Q: What does MACE-MPA-0 (machine-learned potential) give for FeIrSi2 (space group P4/mmm, No. 123) (remark: doubtful: it relaxed to a cell whose proportions differ from the given one's by over 8%)?
A: The lowest optical phonon at the zone centre (negative if imaginary) is 64.03 cm⁻¹.

Task: estimate the TPSS result for ScHf4N4 (space group I4/m, No. 87).
Answer: theoretical band gap 0.00 eV

Q: What does PBEsol give for Fe6InPb5 (space group Imm2, No. 44)?
A: The net magnetic moment is 1.05 μB/atom.

Task: estimate the WC result for CaCuF6 (space group R-3).
Answer: net magnetic moment 0.12 μB/atom

Q: What does PBEsol give for Cs2SnCl2I2 (space group I4/mmm)?
A: The lowest optical phonon at the zone centre (negative if imaginary) is 24.43 cm⁻¹.

Q: What does HSE06 give for Cd2Zn3SSe4 (space group Cm, No. 8)?
A: The theoretical band gap is 1.97 eV.

Task: estimate the vdW-DF-cx result for stannite Cu2HgSiTe4 (space group I-42m).
Answer: formation energy 0.01 eV/atom

Q: What does HSE12 give for V4CN3 (space group P2/m, No. 10) (lattice parameters set to Nb4CN3 values)?
A: The theoretical band gap is 0.00 eV.

Q: What does PBEsol give for WAl2 (space group Cmcm, No. 63) (remark: without LO-TO splitting)?
A: The highest zone-center phonon frequency is 422 cm-1.

Q: What does LDA give for Mg4GaSn (space group P4/mmm, No. 123) (remark: doubtful: it includes the strain energy of another functional's geometry)?
A: The formation energy is -0.15 eV/atom.

Q: What does PET-OMat-S (machine-learned potential) give for TiNiSi4 (space group R-3m, No. 166)?
A: The lowest optical phonon at the zone centre (negative if imaginary) is 158.6 cm⁻¹.

Task: estimate the PBEsol result for La2Zn2GeIn (space group Amm2, No. 38).
Answer: density of states within about 0.4 eV of the Fermi level 0.660 states/eV per atom and highest zone-centre vibration of the computed cell 207.7 cm⁻¹

Task: estimate the HSE06 result for Cu4In3GaO8 (space group P-3m1, No. 164).
Answer: theoretical band gap 1.73 eV

Q: What does RPA@PBEsol give for NiCoO2 (space group R-3m) (remark: doubtful: it includes the strain energy of another functional's geometry)?
A: The formation energy is -0.88 eV/atom.

Task: estimate the LDA result for CaCd2ZnTe4 (space group R3m).
Answer: mean electron effective mass 0.10 m_e

Task: estimate the PBEsol result for V2NbSb (space group Ama2, No. 40) (lattice parameters set to Ti2NbSb values) (remark: doubtful).
Answer: electron-phonon coupling constant λ 0.469 and electrons' mean free path at 300 K 2.261 nm